{"compound": "zinc-blende BAs", "system": "Li in an interstitial position, charge +1", "method": "HSE06", "separation between the lithium atom and each of its 4 nearest boron atoms [Å]": 2.11, "k_stretch(Li–B) for the 4 nearest B atoms [eV/Å²]": 3.1, "separation between the lithium atom and each of its 6 nearest arsenic atoms [Å]": 2.44, "k_stretch(Li–As) for the 6 nearest As atoms [eV/Å²]": 2.8}